We ran LAK + Landauer transport on the Σ11 (332)[1-10] symmetric tilt grain boundary in L12 Al3Sc (remark: the same calculation in r2SCAN missed its lab check on pure metals' clean boundaries; a lower structure may exist; may depend on the cell's size) and found that its resistance–area product (RA) is 1.53 fΩ m², its 1 − T̄ (T̄ = mean electron transmission probability) is 45.8 % and its Landauer conductance divided by cross-sectional area is 0.2986 ×10¹⁵ S/m².

We ran PBEsol + Landauer transport on the asymmetric 21.8° grain boundary (1 -5 3)/(1 -17 5) (Σ21) in fcc Rh (remark: the same calculation in r2SCAN missed its lab check) and found that its resistance–area product (RA) is 0.349 fΩ m², its 1 − T̄ for electrons incident from the (1 -5 3) grain (T̄ = mean transmission probability) is 44.6 %, its 1 − T̄ for electrons incident from the (1 -17 5) grain (T̄ = mean transmission probability) is 45.2 % and its Landauer conductance divided by cross-sectional area is 1.287 ×10¹⁵ S/m².

We ran PBEsol with spin–orbit coupling + Landauer transport on the Σ99 (7 7 10)[1-10] symmetric tilt grain boundary in bcc W (remark: the same calculation in r2SCAN missed its lab check) and found that its resistance–area product (RA) is 1.37 fΩ m², its 1 − T̄ (T̄ = mean electron transmission probability) is 52.0 % and its Landauer conductance divided by cross-sectional area is 0.3785 ×10¹⁵ S/m².

When the C54 TiSi2(001) / 7.7 Cl atoms per nm² / bcc Mo(110) junction (lowermost crystal listed first, lattice-matched at 4:11 surface cells with up to 2% strain, close-packed rows rotated in plane by 13° from the preceding crystal's, axes a, b, c in order of increasing length) is calculated with LAK + Landauer transport (remark: the same calculation in r2SCAN missed its lab check on sharp joins of pure metals; an idealized interface; a lower structure may exist), the resistance–area product (RA) is 3.54 fΩ m², the average electron backscattering probability at the interface for incidence from the lower TiSi2 is 62.1 %, the 1 − T̄ for electrons incident from the upper Mo (T̄ = mean transmission probability) is 81.6 % and the Landauer conductance divided by cross-sectional area is 0.2027 ×10¹⁵ S/m².

We ran r²SCAN + Landauer transport on the (10-11)[1-210] symmetric tilt grain boundary in hcp Os (remark: this method missed its lab check) and found that its resistance–area product (RA) is 0.354 fΩ m², its 1 − T̄ (T̄ = mean electron transmission probability) is 32.1 % and its Landauer conductance divided by cross-sectional area is 0.9058 ×10¹⁵ S/m².

When the Σ5 (430)/(100)[001] asymmetric tilt grain boundary in bcc Mo is calculated with PBEsol + Landauer transport (remark: the same calculation in r2SCAN missed its lab check), the resistance–area product (RA) is 0.902 fΩ m², the 1 − T̄ for electrons incident from the (430) grain (T̄ = mean transmission probability) is 51.9 %, the 1 − T̄ for electrons incident from the (100) grain (T̄ = mean transmission probability) is 53.9 % and the Landauer conductance divided by cross-sectional area is 0.5862 ×10¹⁵ S/m².

When the asymmetric 52.2° grain boundary (5 -11 3)/(-5 -9 7) (Σ31) in fcc Cu is calculated with LAK + Landauer transport (remark: the same calculation in r2SCAN missed its lab check), the resistance–area product (RA) is 0.197 fΩ m², the 1 − T̄ for electrons incident from the (5 -11 3) grain (T̄ = mean transmission probability) is 18.9 %, the 1 − T̄ for electrons incident from the (-5 -9 7) grain (T̄ = mean transmission probability) is 17.6 % and the Landauer conductance divided by cross-sectional area is 0.9260 ×10¹⁵ S/m².

When the C11b MoSi2 grain boundary (asymmetric, 64°, planes (7 -5 10)/(3 -1 22)) is calculated with LAK + Landauer transport (remark: the same calculation in r2SCAN missed its lab check on pure metals' clean boundaries; sensitive to the cell, as the crystal has few channels), the resistance–area product (RA) is 21.1 fΩ m², the 1 − T̄ for electrons incident from the (7 -5 10) grain (T̄ = mean transmission probability) is 70.8 %, the 1 − T̄ for electrons incident from the (3 -1 22) grain (T̄ = mean transmission probability) is 70.5 % and the Landauer conductance divided by cross-sectional area is 0.03346 ×10¹⁵ S/m².

When the (131) twin boundary in C54 TiSi2 (with a the shortest axis and c the longest) is calculated with r²SCAN + Landauer transport (remark: this method missed its lab check on pure metals' clean boundaries), the resistance–area product (RA) is 1.93 fΩ m², the 1 − T̄ (T̄ = mean electron transmission probability) is 54.7 % and the Landauer conductance divided by cross-sectional area is 0.2831 ×10¹⁵ S/m².

When the Σ5 (001) twist grain boundary in rock-salt TiN is calculated with PBEsol + Landauer transport (remark: the same calculation in r2SCAN missed its lab check on pure metals' clean boundaries), the resistance–area product (RA) is 1.22 fΩ m², the 1 − T̄ (T̄ = mean electron transmission probability) is 57.7 % and the Landauer conductance divided by cross-sectional area is 0.4739 ×10¹⁵ S/m².

We ran LAK + Landauer transport on hcp Ru(0001) (bottom) / PdSi(010) in the MnP structure (top) (bottom-to-top order, 16:3 surface-cell match, maximum strain 1.6%, 9° twist between close-packed rows of successive crystals) (remark: the same calculation in r2SCAN missed its lab check on sharp joins of pure metals; an idealized interface; may not be converged; a lower structure may exist) and found that its resistance–area product (RA) is 1.87 fΩ m², its mean electron reflection probability for incidence from the lower Ru is 81.3 %, its mean electron reflection probability for incidence from the upper PdSi is 36.1 % and its Landauer conductance divided by cross-sectional area is 0.3135 ×10¹⁵ S/m².

We ran r²SCAN + Landauer transport on the C54 TiSi2(001) / 4 atomic planes of rock-salt TiN(001) / C54 TiSi2(001) junction (bottom/middle/top, coincidence cell of 5:12:5 surface cells, strained by ≤ 3.9%, close-packed rows at 15° (middle vs bottom) and 15° (top vs middle), c > b > a) (remark: this method missed its lab check on sharp joins of pure metals; an idealized interface; may not be converged) and found that its resistance–area product (RA) is 3.86 fΩ m², its 1 − T̄ (T̄ = mean electron transmission probability) is 66.7 % and its Landauer conductance divided by cross-sectional area is 0.1728 ×10¹⁵ S/m².